Computed values

formula	theory	remark	result
Cu₂MgSiS₄ (010) on Bi₂O₂Se (101)	r²SCAN+rVV10 with HSE06 band edges	-	valence band lineup (Cu₂MgSiS₄ measured from Bi₂O₂Se) -0.492 eV; conduction band lineup (Cu₂MgSiS₄ measured from Bi₂O₂Se) 1.67 eV
P21/m Ta2Se3(10-1) on P-43m Cu3TaS4(110)	r²SCAN+rVV10	-	shortest nearest-neighbor distance across the interface 2.34 Å; interface dipole potential -0.218 eV
RhTe (101̄0) on an AlGaAs₂ (100) [zincblende (110)] substrate, coincidence cell 3	r²SCAN+rVV10	this method failed a lab check: work of separation	ideal work of separation (W_sep) 0.707 J/m2
Bi2Se3 on Mo0.25W0.75Se2	r²SCAN+rVV10	unreliable, as it has next to no gap	interface binding energy 15.3 meV/Å²; vertical distance between the layers 3.49 Å
ML WSe₂/TiC (100) interface	r²SCAN+rVV10 with HSE06 band edges	this method failed a lab check: a barrier's change between two contacts, against spectra	Schottky barrier height for electrons 0.984 eV; Schottky barrier height for holes 0.765 eV
2D heterostructure YOI/Mo₀.₂₅W₀.₇₅Te₂	r²SCAN+rVV10 with HSE06 band edges	this method failed a lab check: barrier for holes	valence band lineup (Mo₀.₂₅W₀.₇₅Te₂ measured from YOI) 2.06 eV
TaO₂ (100) on a BaZnOS (010) substrate	r²SCAN+rVV10	-	shortest nearest-neighbor distance across the interface 2.54 Å; interface dipole potential 0.944 eV
Hf3Ga on amorphous Al2O3	r²SCAN	a learned potential made the glass; this method failed a lab check: effective work function on HfO₂	effective workfunction Φ_eff 3.73 eV
TeO₂ (110) on a Bi₂Te₂Se (0001) substrate	r²SCAN+rVV10	-	ideal work of separation (W_sep) 0.185 J/m2; shortest nearest-neighbor distance across the interface 3.24 Å; interface dipole potential -0.0124 eV
La₄O₄Se₃ (100) on a cubic GeTe (100) substrate	r²SCAN+rVV10	-	ideal work of separation (W_sep) 0.502 J/m2; shortest nearest-neighbor distance across the interface 2.57 Å; interface dipole potential -1.23 eV
cubic LaAlO₃ (110) on an YBO₃ (100) substrate	r²SCAN+rVV10	-	ideal work of separation (W_sep) 1.65 J/m2; shortest nearest-neighbor distance across the interface 2.14 Å; interface dipole potential 1.22 eV
2D heterostructure MoSeS/In2Se3-tet	HSE06 with r²SCAN's spin-orbit shift	-	computed band gap E_g of In₂Se₃-tet 1.50 eV; computed band gap E_g of MoSeS 1.94 eV